First-principles data

Formula; Symmetry; Theory; Result
BaRhIn intermetallic; P213; r2SCAN meta-GGA; "Vzz(Ba) 0.22 ×10²¹ V/m²; Ba quadrupolar asymmetry parameter ηQ 0.00; magnitude of the Ba quadrupole coupling constant 1.25 MHz; highest NQR transition frequency for Ba 0.626 MHz; Vzz(Rh) 4.25 ×10²¹ V/m²; Rh quadrupolar asymmetry parameter ηQ 0.00"
B2Li2O6Sn; P-3; r²SCAN+rVV10; "hull distance 72 meV atom⁻¹; atomisation energy per atom 5.66 eV per atom; mass per unit volume 3.68 g/cm³; formation enthalpy with spin-orbit coupling -2.352 eV per atom"
lanthanum nickel tin germanide LaNi2SnGe; P4/nmm; r2SCAN meta-GGA; computed bandgap energy 0.00 eV
scandium protactinium sulfide ScPaS4; C2/m; r²SCAN+rVV10; "in-plane me* 2.6 m_0; electron effective mass for density of states calculations 6.7 m_0; effective density of states at the conduction band edge at 300 K 4.3e+20 cm^-3; gap to the next-higher conduction band 0.06 eV; valence-band hole effective mass 0.93 m_0; hole effective mass parallel to the layers 0.84 m_0"
BaPdAg intermetallic; P-6m2; r2SCAN meta-GGA; V/N 27.7 A^3/atom
BaHgPuTe3; P21/m; r²SCAN+rVV10; modulus of the Pu atomic spin moment with SO coupling 4.76 μB
Sc3Rh2Cu intermetallic; P4/mmm; r2SCAN meta-GGA; V/N 16.7 A^3/atom
Mg2ScPN4; Pmn21; r2SCAN meta-GGA; "average Bader charge of Mg 1.70 e; average Bader charge of Sc 1.92 e; average Bader charge of P 3.52 e; average Bader charge of N -2.21 e"
nickel rhodium oxide NiRh2O6; P-31m; r²SCAN+U; net magnetization 0.22 μ_B/atom
Mn2CoIr; I-4m2; r2SCAN meta-GGA; "average Bader charge of Mn 0.62 e; average Bader charge of Co 0.05 e; average Bader charge of Ir -1.30 e"
sodium thallium indium selenide Na2TlInSe4; I-4; r²SCAN+rVV10; "average Bader volume of Na 10.9 Å³; average Bader volume of Tl 26.1 Å³; average Bader volume of In 21.1 Å³; average Bader volume of Se 42.9 Å³"
Br8La6Se; R-3; r²SCAN+rVV10; "closest La–Se contact distance 2.93 Å; closest La–Br contact distance 3.00 Å"